According to r²SCAN shifted to the HSE06 gap, Cs₂KIn₃F₁₂ (#166) has a real part of the refractive index at 589 nm with the electric field perpendicular to c of 1.44 and a refractive index n in the crystallographic c direction at λ = 589 nm of 1.46.